Relaxed structures from a DFT study of Zn on Hf's site near the interface of amorphous HfO2 on amorphous InGaZnO4

They can include metastable forms and reference structures, such as a clean host or a free molecule. Learned potentials proposed many of the starting structures, and made any amorphous part.

A periodic cell (Ga20Hf39In20O160Zn21), relaxed in r2SCAN:
260
Lattice="11 0 0 0 11 0 0 0 26.3517" pbc="T T T"
O 7.953 1.559 0.172
O 5.989 8.353 0.192
In 1.682 9.348 0.219
O 4.306 5.809 0.462
O 4.933 0.327 0.589
Ga 0.825 4.359 0.698
O 3.398 8.329 0.689
O 10.346 5.606 0.894
In 9.741 2.119 1.048
Zn 5.092 2.226 1.074
O 0.167 7.992 1.13
O 7.603 9.994 1.302
Zn 6.876 7.329 1.562
O 7.17 5.339 1.661
In 4.913 9.59 1.747
Zn 7.185 0.73 1.813
In 9.637 9.581 1.807
In 1.919 1.04 1.926
O 0.743 10.318 1.867
O 0.684 2.826 1.978
O 1.796 5.374 1.996
Ga 8.969 5.528 2.239
O 3.58 2.224 2.31
In 3.596 6.671 2.253
O 8.679 7.492 2.268
O 6.495 2.391 2.498
Ga 0.614 6.799 2.466
O 9.204 0.826 2.69
O 9.197 3.683 2.716
O 5.341 7.776 2.812
O 3.259 10.447 2.848
Zn 2.903 3.864 2.94
Zn 6.202 4.237 2.995
O 1.95 7.838 3.148
O 5.928 10.876 3.298
O 4.493 4.916 3.487
O 10.407 5.98 3.631
Ga 1.655 9.642 3.57
Zn 4.296 0.945 3.707
In 0.066 3.888 3.825
Zn 8.11 2.409 3.868
O 10.246 9.307 3.886
O 1.23 0.612 4.097
O 7.623 6.017 4.512
In 9.082 7.635 4.508
In 10.193 0.365 4.599
O 1.946 4.065 4.624
In 5.757 7.241 4.785
Ga 6.864 10.425 4.793
O 6.748 3.32 5.028
O 3.639 6.837 4.954
O 7.276 8.693 5.003
O 8.172 0.722 5.236
O 10.223 2.623 5.215
O 3.735 1.74 5.377
O 2.052 9.442 5.438
In 3.642 4.83 5.575
Ga 7.252 4.853 5.895
In 2.021 0.633 6.094
Zn 5.414 2.19 6.067
Ga 2.977 8.021 6.143
O 5.948 0.117 6.258
O 5.626 5.639 6.329
O 9.907 7.526 6.463
O 10.958 10.748 6.499
O 4.75 8.478 6.697
Zn 0.374 8.807 6.782
Ga 10.636 3.06 6.957
Ga 7.732 0.992 7.089
O 0.07 4.778 7.43
O 8.335 4.909 7.384
O 1.809 7.439 7.42
Ga 4.884 10.164 7.428
O 0.999 1.926 7.622
O 3.271 4.482 7.587
Ga 9.76 6.113 7.585
O 6.459 2.259 7.691
Zn 5.552 6.989 7.744
O 3.144 10.723 7.704
O 9.187 2.181 7.777
O 8.461 10.598 8.047
Zn 1.736 5.61 8.11
In 10.397 0.399 8.449
O 7.198 7.272 8.691
O 0.605 9.552 8.838
In 7.784 3.482 8.92
O 5.767 10.43 8.985
Zn 2.024 2.281 9.178
O 4.486 6.451 9.242
In 7.55 9.203 9.246
Ga 4.196 4.537 9.269
O 10.259 6.68 9.327
Ga 2.394 10.006 9.267
Zn 5.481 1.369 9.441
O 3.936 2.672 9.565
O 6.089 4.494 9.998
O 2.395 5.378 10.106
Ga 10.9 8.342 10.064
O 3.643 8.919 10.054
O 2.144 0.474 10.293
O 7.143 1.976 10.272
O 10.075 0.934 10.415
Ga 3.146 7.131 10.538
O 9.017 3.972 10.579
In 6.316 6.609 10.567
O 9.273 9.041 10.584
Ga 9.635 5.694 10.781
O 1.339 2.753 10.96
O 1.389 7.891 11.064
O 6.491 8.774 11.075
Ga 4.917 9.801 11.189
O 5.042 0.634 11.308
In 8.28 0.658 11.348
Zn 0.637 0.61 11.563
In 3.389 1.836 11.586
Ga 1.71 4.407 11.648
O 8.183 6.435 11.617
Zn 6.745 3.356 11.697
O 4.526 6.735 11.847
O 0.006 5.21 11.906
O 3.495 3.916 12.162
In 9.86 3.222 12.438
In 8.591 8.445 12.529
O 0.272 9.931 12.55
O 7.909 2.168 12.875
Ga 4.456 5.25 12.891
O 4.299 9.405 12.893
Ga 1.062 8.308 12.958
O 7.989 10.491 12.987
O 6.18 4.537 13.137
O 10.765 1.544 13.193
O 2.628 1.004 13.329
O 2.036 6.691 13.437
O 10.398 7.473 13.365
O 1.176 3.901 13.602
Zn 7.772 5.776 13.711
Zn 5.611 8.362 13.718
O 7.278 7.621 13.863
Zn 10.269 10.699 13.942
O 9.403 4.591 13.977
Hf 0.248 5.719 14.131
Zn 3.269 10.335 14.189
Hf 1.416 2.108 14.478
Hf 7.369 0.951 14.589
O 4.286 5.546 14.722
O 1.866 8.855 14.732
O 5.609 2.243 15.068
Hf 3.035 7.174 15.279
O 8.912 10.848 15.33
Hf 5.663 4.222 15.399
O 0.621 0.293 15.5
O 4.76 8.243 15.482
O 8.391 2.33 15.686
O 7.36 5.14 15.651
O 6.041 10.816 15.716
O 1.677 5.687 15.813
O 2.856 2.607 15.867
O 0.049 2.773 15.924
O 10.218 5.97 15.919
O 3.244 10.773 16.085
Hf 9.201 4.233 16.179
Hf 9.937 1.13 16.519
Hf 4.519 1.224 16.546
Hf 1.303 9.728 16.708
O 7.557 7.793 16.896
Hf 6.013 9.08 16.954
O 10.819 8.22 17.103
O 2.427 7.849 17.153
O 5.399 4.315 17.342
Hf 0.625 6.386 17.437
Hf 1.765 3.301 17.512
O 10.904 4.303 17.675
O 10.37 10.555 17.75
O 5.9 1.516 18.024
O 8.322 4.566 17.958
O 5.181 7.488 18.037
Hf 6.782 6.076 18.122
Hf 9.024 8.648 18.099
O 9.302 1.908 18.271
O 3.483 2.257 18.285
O 7.572 10.065 18.258
O 2.144 10.233 18.402
O 4.93 10.049 18.484
O 2.135 5.106 18.557
O 1.013 1.914 18.678
Hf 3.549 8.508 19.018
Hf 5.246 3.229 19.17
O 8.158 7.128 19.227
Hf 9.822 3.691 19.288
O 10.613 6.145 19.317
Hf 9.864 0.361 19.616
Hf 6.312 0.244 19.668
Hf 2.609 0.811 19.708
O 5.852 5.284 19.712
O 1.694 7.746 19.706
O 10.01 9.055 19.894
O 6.859 2.518 20.214
O 4.6 1.273 20.38
Hf 1.397 5.734 20.367
O 8.664 4.702 20.548
O 3.044 9.925 20.633
O 8.165 0.041 20.655
O 0.612 0.148 20.661
O 9.799 2.107 20.692
O 0.417 4.019 20.732
O 4.283 7.604 20.674
O 4.176 3.822 20.801
Hf 9.27 6.601 20.923
Hf 0.823 9.091 21.035
O 2.314 1.97 21.412
O 6.023 9.926 21.393
Hf 4.68 5.726 21.575
O 0.165 7.018 21.743
Hf 7.525 3.552 21.794
O 7.932 7.79 21.822
Hf 0.407 2.218 21.89
O 2.554 5.922 21.984
Hf 4.167 2.334 22.344
O 6.503 5.219 22.306
Hf 4.23 9.228 22.267
Hf 7.938 9.745 22.282
O 10.119 9.521 22.528
O 2.115 8.683 22.597
O 4.201 0.241 22.88
O 8.947 5.632 22.855
O 6.223 2.383 22.965
O 8.915 2.808 23.082
O 5.065 7.406 23.098
O 4.166 4.276 23.218
Hf 1.526 6.968 23.438
O 0.623 0.8 23.466
O 0.524 3.396 23.522
Hf 7.235 6.744 23.581
O 8.562 0.189 23.81
O 7.228 8.796 23.988
Hf 9.757 4.373 24.226
O 3.265 2.104 24.307
Hf 10.371 10.404 24.341
Hf 7.494 1.845 24.54
O 3.951 9.307 24.535
O 0.086 6.012 24.577
O 2.925 6.351 24.711
Hf 4.164 0.268 24.93
O 6.194 0.293 24.887
O 5.844 5.897 24.915
O 0.626 8.62 24.856
Hf 1.21 2.04 25.014
O 8.084 3.774 25.176
Hf 3.938 4.406 25.176
O 8.428 6.526 25.272
Hf 4.54 7.46 25.332
Zn 7.337 9.632 25.729
Hf 10.147 7.271 25.846
O 10.785 0.776 25.918
O 5.436 3.24 25.884
O 10.678 3.343 25.905
O 9.364 9.244 25.871
O 2.222 3.689 26.031
O 2.349 0.404 26.111
Zn 6.798 4.753 26.2

A periodic cell (Ga20Hf39In20O160Zn21, charge -1, net moment 1 μB), relaxed in r2SCAN:
260
Lattice="11 0 0 0 11 0 0 0 26.3517" pbc="T T T"
O 7.968 1.198 0.151
O 6.068 8.569 0.296
In 1.678 9.344 0.27
O 4.956 0.357 0.489
O 4.362 5.845 0.489
Ga 0.861 4.413 0.697
O 3.435 8.362 0.695
O 10.345 5.629 0.877
In 9.622 2.236 0.971
Zn 5.144 2.249 1.087
O 0.23 7.973 1.147
O 7.16 5.476 1.706
Zn 6.941 7.533 1.7
In 4.842 9.662 1.828
O 0.67 10.35 1.844
Zn 7.24 0.663 1.876
In 1.821 1.083 1.9
In 9.652 9.627 1.913
O 0.712 2.907 1.964
O 1.834 5.42 1.982
O 3.559 2.225 2.235
Ga 8.982 5.568 2.24
In 3.641 6.669 2.298
O 8.786 7.495 2.288
O 6.618 2.474 2.361
Ga 0.657 6.816 2.515
O 7.682 9.905 2.539
O 9.37 1.011 2.688
O 9.206 3.748 2.679
O 3.109 10.482 2.761
Zn 2.895 3.863 2.907
O 5.332 7.828 2.88
Zn 6.231 4.26 2.978
O 1.995 7.862 3.169
O 5.629 10.989 3.359
O 4.502 4.884 3.476
Ga 1.561 9.646 3.598
O 10.45 5.994 3.663
Zn 4.064 0.987 3.76
Zn 8.139 2.408 3.797
In 0.066 3.898 3.81
O 10.438 9.299 3.97
O 1.256 0.665 4.119
Ga 6.991 10.335 4.402
O 7.648 6.016 4.533
In 9.105 7.658 4.532
In 10.225 0.43 4.6
O 1.951 4.082 4.597
In 5.78 7.247 4.842
O 6.788 3.288 5.001
O 3.656 6.783 4.969
O 8.191 0.667 5.133
O 7.303 8.677 5.106
O 10.227 2.662 5.22
O 3.693 1.846 5.441
O 2.088 9.459 5.448
In 3.667 4.756 5.568
Ga 7.27 4.819 5.88
Zn 5.482 2.098 5.972
O 6.013 0.062 6.139
In 2.023 0.649 6.127
Ga 2.976 7.998 6.115
O 5.64 5.585 6.344
O 9.921 7.525 6.486
O 10.979 10.765 6.506
O 4.748 8.436 6.699
Zn 0.382 8.821 6.762
Ga 7.682 0.848 6.973
Ga 10.624 3.066 6.965
Ga 4.938 10.162 7.325
O 8.348 4.876 7.381
O 1.813 7.448 7.416
O 0.07 4.775 7.467
O 0.995 1.939 7.637
O 3.27 4.492 7.599
Ga 9.754 6.104 7.591
O 9.184 2.134 7.736
O 6.47 2.17 7.661
Zn 5.538 6.95 7.747
O 3.195 10.734 7.687
O 8.475 10.553 8.025
Zn 1.743 5.621 8.093
In 10.378 0.405 8.441
O 7.199 7.234 8.685
O 0.607 9.556 8.842
In 7.798 3.398 8.872
O 5.767 10.38 8.937
Zn 2.036 2.28 9.172
In 7.55 9.17 9.218
Ga 2.41 10.002 9.22
Ga 4.205 4.511 9.262
O 4.499 6.426 9.275
O 10.246 6.684 9.336
Zn 5.497 1.336 9.379
O 3.945 2.653 9.556
O 6.1 4.457 9.983
O 3.63 8.886 10.013
O 2.39 5.377 10.126
Ga 10.898 8.347 10.065
O 2.164 0.455 10.279
O 7.149 1.938 10.265
O 10.069 0.935 10.419
Ga 3.14 7.12 10.547
O 8.991 3.953 10.568
In 6.328 6.571 10.551
O 9.262 9.04 10.591
Ga 9.625 5.672 10.764
O 1.345 2.732 10.961
O 1.378 7.88 11.077
O 6.482 8.757 11.066
Ga 4.903 9.794 11.115
O 5.062 0.614 11.259
In 8.274 0.618 11.344
Zn 0.646 0.613 11.54
In 3.411 1.807 11.564
Ga 1.707 4.387 11.649
O 8.181 6.416 11.617
Zn 6.765 3.339 11.665
O 10.986 5.18 11.902
O 4.542 6.73 11.886
O 3.506 3.89 12.141
In 9.848 3.204 12.421
In 8.569 8.43 12.533
O 0.29 9.948 12.552
O 4.229 9.392 12.803
O 7.919 2.147 12.872
Ga 4.468 5.205 12.885
Ga 1.051 8.317 12.958
O 8.052 10.482 13.019
O 6.192 4.508 13.132
O 10.792 1.558 13.198
O 2.672 1.013 13.336
O 2.006 6.686 13.448
O 10.384 7.472 13.352
Zn 5.513 8.223 13.503
O 1.201 3.918 13.596
Zn 7.764 5.763 13.694
O 7.217 7.598 13.834
Zn 10.284 10.716 13.94
O 9.394 4.576 13.977
Hf 0.218 5.71 14.121
Zn 3.278 10.312 14.166
Hf 1.444 2.12 14.463
Hf 7.421 0.961 14.615
O 4.261 5.511 14.713
O 1.845 8.85 14.739
O 5.653 2.252 15.074
Hf 2.981 7.131 15.269
O 4.709 8.204 15.336
Hf 5.668 4.23 15.407
O 8.977 10.878 15.367
O 0.682 0.314 15.507
O 8.432 2.349 15.706
O 7.35 5.181 15.656
O 6.095 10.826 15.722
O 1.647 5.651 15.833
O 2.886 2.614 15.856
O 0.101 2.793 15.93
O 10.197 6.004 15.905
O 3.352 10.729 16.067
Hf 9.188 4.258 16.194
Hf 4.526 1.26 16.536
Hf 10.007 1.153 16.558
Hf 1.307 9.739 16.723
Hf 5.845 9.037 16.782
O 7.513 8.025 16.921
O 2.398 7.854 17.142
O 10.801 8.253 17.13
O 5.389 4.284 17.343
Hf 0.593 6.407 17.448
Hf 1.766 3.355 17.489
O 10.881 4.337 17.659
O 10.497 10.604 17.798
O 5.093 7.41 17.924
O 5.861 1.487 18.041
O 8.301 4.602 17.957
Hf 9.033 8.738 18.136
Hf 6.738 6.1 18.159
O 9.328 1.965 18.286
O 3.472 2.287 18.276
O 2.249 10.273 18.359
O 5.089 9.935 18.505
O 7.945 10.383 18.517
O 2.108 5.152 18.564
O 1.027 1.992 18.674
Hf 3.538 8.508 19.016
Hf 5.215 3.216 19.177
O 8.132 7.166 19.192
Hf 9.821 3.751 19.304
O 10.589 6.145 19.32
Hf 9.691 0.394 19.633
Hf 6.315 0.25 19.738
Hf 2.563 0.845 19.705
O 5.832 5.295 19.711
O 1.655 7.792 19.703
O 9.97 9.014 19.967
O 6.826 2.497 20.208
O 4.559 1.276 20.376
Hf 1.384 5.783 20.388
O 8.619 4.733 20.545
O 0.533 0.168 20.616
O 4.244 7.584 20.648
O 3.016 9.933 20.628
O 9.713 2.177 20.742
O 0.414 4.05 20.722
O 4.167 3.825 20.823
O 8.108 0.166 20.88
Hf 9.259 6.638 20.919
Hf 0.782 9.133 21.064
O 2.276 1.982 21.419
O 5.992 9.902 21.393
Hf 4.668 5.729 21.617
Hf 7.531 3.514 21.791
O 0.155 7.041 21.755
O 7.907 7.798 21.802
Hf 0.373 2.251 21.886
O 2.535 5.936 22.017
O 6.503 5.174 22.313
Hf 4.214 9.217 22.254
Hf 7.931 9.747 22.343
Hf 4.141 2.34 22.355
O 2.079 8.713 22.622
O 10.062 9.561 22.6
O 8.961 5.649 22.839
O 4.158 0.23 22.858
O 6.182 2.366 22.976
O 5.081 7.38 23.052
O 8.778 2.888 23.249
O 4.158 4.3 23.256
O 0.533 0.838 23.46
O 0.431 3.444 23.508
Hf 7.234 6.744 23.548
Hf 1.53 6.995 23.477
O 8.448 0.197 23.909
O 7.208 8.75 24.004
O 3.191 2.084 24.257
Hf 9.688 4.471 24.338
Hf 10.291 10.482 24.43
O 3.955 9.283 24.506
O 0.094 6.077 24.63
Hf 7.405 1.951 24.652
O 2.981 6.449 24.729
Hf 4.03 0.256 24.887
O 5.885 5.948 24.941
O 0.527 8.702 24.914
O 6.067 0.316 24.967
Hf 1.17 2.104 24.985
Hf 3.988 4.484 25.221
O 8.483 6.407 25.229
Hf 4.612 7.523 25.41
O 8.179 3.696 25.511
Zn 7.298 9.793 25.647
O 5.499 3.221 25.817
O 10.763 0.866 25.91
O 10.726 3.401 25.909
Hf 10.117 7.328 25.91
O 2.253 3.748 25.993
O 2.3 0.397 26.091
O 9.232 9.315 26.074
Zn 6.818 4.851 26.271

A periodic cell (Ga20Hf39In20O160Zn21, charge -1, net moment 1 μB), relaxed in r2SCAN:
260
Lattice="11 0 0 0 11 0 0 0 26.3517" pbc="T T T"
O 7.993 1.482 0.151
O 5.961 8.338 0.175
In 1.675 9.343 0.229
O 4.982 0.338 0.505
O 4.311 5.762 0.454
Ga 0.832 4.374 0.695
O 3.401 8.333 0.68
O 10.353 5.613 0.893
In 9.728 2.146 1.041
Zn 5.159 2.241 1.071
O 0.184 7.986 1.144
O 7.572 9.848 1.474
Zn 6.944 7.441 1.571
O 7.177 5.39 1.665
Zn 7.253 0.689 1.834
In 4.973 9.599 1.752
In 9.625 9.585 1.834
In 1.909 1.051 1.907
O 0.728 10.326 1.864
O 0.691 2.837 1.969
O 1.808 5.377 1.997
Ga 8.98 5.528 2.24
In 3.615 6.674 2.21
O 3.596 2.226 2.263
O 8.732 7.463 2.312
O 6.515 2.41 2.491
Ga 0.631 6.801 2.487
O 9.249 0.866 2.707
O 9.205 3.695 2.719
O 5.347 7.767 2.811
O 3.253 10.462 2.772
Zn 2.928 3.867 2.917
Zn 6.202 4.251 2.947
O 1.977 7.841 3.153
O 5.853 10.872 3.36
O 4.509 4.923 3.494
Ga 1.678 9.65 3.552
Zn 4.266 0.958 3.703
O 10.444 5.97 3.659
Zn 8.091 2.397 3.836
In 0.08 3.883 3.821
O 10.269 9.306 3.912
O 1.253 0.613 4.095
O 7.64 6.003 4.533
In 9.092 7.632 4.518
In 10.207 0.372 4.595
O 1.971 4.043 4.61
In 5.768 7.209 4.769
Ga 6.847 10.408 4.795
O 3.654 6.828 4.986
O 7.272 8.676 5.019
O 6.783 3.283 5.071
O 8.177 0.693 5.238
O 10.255 2.618 5.223
O 3.741 1.746 5.392
O 2.086 9.455 5.429
In 3.651 4.814 5.572
Ga 7.263 4.832 5.903
In 2.03 0.636 6.094
Zn 5.432 2.176 6.065
Ga 2.99 8.03 6.149
O 5.971 0.107 6.296
O 5.636 5.616 6.34
O 9.911 7.532 6.478
O 10.974 10.75 6.504
O 4.751 8.482 6.729
Zn 0.381 8.814 6.77
Ga 10.646 3.063 6.961
Ga 7.733 0.984 7.081
O 0.077 4.781 7.441
O 8.34 4.911 7.402
O 1.809 7.456 7.423
Ga 4.888 10.165 7.453
O 1.005 1.927 7.634
O 3.27 4.487 7.593
Ga 9.765 6.114 7.592
O 6.459 2.246 7.716
Zn 5.561 6.981 7.737
O 3.149 10.737 7.719
O 9.192 2.181 7.776
Zn 1.743 5.624 8.102
O 8.464 10.606 8.069
In 10.402 0.406 8.448
O 7.199 7.273 8.698
In 7.792 3.475 8.922
O 0.606 9.56 8.851
O 5.759 10.423 9.025
Zn 2.029 2.287 9.184
O 4.492 6.455 9.246
Ga 4.2 4.542 9.267
O 10.262 6.684 9.335
In 7.554 9.201 9.253
Ga 2.393 10.013 9.272
Zn 5.49 1.38 9.446
O 3.938 2.681 9.576
O 6.092 4.494 10.004
O 2.397 5.388 10.113
Ga 10.902 8.346 10.069
O 3.64 8.922 10.057
O 2.152 0.478 10.306
O 7.153 1.98 10.286
O 10.084 0.938 10.419
Ga 3.148 7.137 10.542
O 9.025 3.973 10.583
In 6.316 6.609 10.568
O 9.275 9.041 10.593
Ga 9.636 5.697 10.783
O 1.338 2.762 10.965
O 1.389 7.896 11.073
O 6.496 8.774 11.086
Ga 4.926 9.817 11.173
O 5.049 0.65 11.321
In 8.292 0.661 11.353
Zn 0.641 0.609 11.57
In 3.391 1.843 11.593
O 8.182 6.433 11.621
Zn 6.747 3.356 11.702
Ga 1.708 4.415 11.651
O 0.007 5.219 11.912
O 4.527 6.741 11.854
O 3.488 3.921 12.175
In 9.865 3.228 12.442
In 8.585 8.444 12.532
O 0.265 9.934 12.558
O 7.911 2.171 12.884
Ga 4.455 5.255 12.895
O 4.297 9.416 12.878
Ga 1.057 8.312 12.964
O 8.004 10.494 12.993
O 6.177 4.538 13.139
O 10.76 1.545 13.195
O 2.622 1.009 13.332
O 2.031 6.691 13.444
O 10.393 7.476 13.373
O 1.164 3.9 13.607
Zn 7.768 5.778 13.715
Zn 5.598 8.36 13.701
O 7.268 7.621 13.863
Zn 10.252 10.705 13.944
O 9.399 4.595 13.98
Hf 0.243 5.721 14.139
Zn 3.273 10.336 14.185
Hf 1.409 2.107 14.485
Hf 7.363 0.959 14.596
O 4.282 5.55 14.726
O 1.862 8.859 14.73
O 5.601 2.248 15.069
Hf 3.028 7.177 15.283
O 8.904 10.858 15.342
Hf 5.658 4.226 15.403
O 0.61 0.299 15.503
O 4.749 8.25 15.47
O 8.38 2.338 15.696
O 7.355 5.144 15.651
O 6.032 10.822 15.711
O 1.668 5.689 15.821
O 2.847 2.616 15.868
O 0.038 2.78 15.925
O 10.21 5.978 15.923
O 3.235 10.781 16.076
Hf 9.196 4.24 16.188
Hf 9.929 1.139 16.531
Hf 4.51 1.229 16.549
Hf 1.292 9.733 16.707
O 7.55 7.802 16.891
Hf 6.004 9.084 16.949
O 10.809 8.229 17.104
O 2.417 7.857 17.15
O 5.386 4.316 17.34
Hf 0.616 6.395 17.449
Hf 1.757 3.315 17.515
O 10.894 4.311 17.677
O 10.357 10.563 17.757
O 5.889 1.522 18.021
O 8.312 4.572 17.96
O 5.171 7.493 18.026
Hf 6.771 6.083 18.128
Hf 9.011 8.655 18.104
O 9.293 1.919 18.28
O 3.472 2.266 18.283
O 7.558 10.069 18.256
O 2.133 10.247 18.391
O 4.918 10.055 18.471
O 2.123 5.119 18.561
O 1.002 1.924 18.671
Hf 3.537 8.516 19.016
Hf 5.235 3.234 19.174
O 8.146 7.131 19.224
Hf 9.816 3.703 19.3
O 10.597 6.151 19.317
Hf 9.85 0.37 19.627
Hf 6.302 0.247 19.674
Hf 2.598 0.817 19.709
O 5.84 5.288 19.706
O 1.673 7.76 19.695
O 9.992 9.065 19.897
O 6.844 2.518 20.214
O 4.587 1.279 20.373
Hf 1.387 5.753 20.379
O 8.65 4.703 20.556
O 3.04 9.933 20.617
O 8.151 0.054 20.653
O 0.603 0.152 20.656
O 9.788 2.119 20.706
O 0.411 4.032 20.724
O 4.265 7.605 20.66
O 4.169 3.827 20.804
Hf 9.257 6.608 20.933
Hf 0.803 9.098 21.043
O 2.301 1.979 21.404
O 6.009 9.931 21.377
Hf 4.672 5.734 21.59
O 0.156 7.034 21.743
Hf 7.506 3.55 21.803
O 7.922 7.806 21.804
Hf 0.4 2.23 21.898
O 2.545 5.935 21.987
Hf 4.156 2.343 22.345
O 6.502 5.224 22.301
Hf 4.221 9.224 22.256
Hf 7.926 9.755 22.299
O 10.092 9.547 22.542
O 2.107 8.694 22.579
O 4.193 0.24 22.867
O 8.945 5.663 22.853
O 6.201 2.37 22.971
O 8.877 2.838 23.117
O 5.06 7.408 23.075
O 4.161 4.282 23.221
O 0.594 0.817 23.46
O 0.5 3.418 23.515
Hf 1.52 6.99 23.46
Hf 7.228 6.78 23.581
O 8.508 0.227 23.832
O 7.23 8.815 23.984
Hf 9.735 4.412 24.245
O 3.233 2.1 24.281
Hf 10.311 10.44 24.371
O 3.925 9.293 24.507
Hf 7.47 1.93 24.601
O 0.083 6.028 24.582
O 2.918 6.348 24.707
O 0.636 8.619 24.849
Hf 4.088 0.255 24.894
O 5.846 5.91 24.893
O 6.14 0.29 25.006
Hf 1.186 2.061 25.003
O 8.082 3.823 25.217
Hf 3.951 4.409 25.191
O 8.439 6.549 25.266
Hf 4.539 7.461 25.336
O 5.48 3.207 25.828
Zn 7.336 9.651 25.785
O 10.79 0.801 25.912
O 10.677 3.365 25.901
Hf 10.155 7.302 25.855
O 9.386 9.273 25.898
O 2.224 3.689 26.024
O 2.341 0.399 26.099
Zn 6.783 4.824 26.216
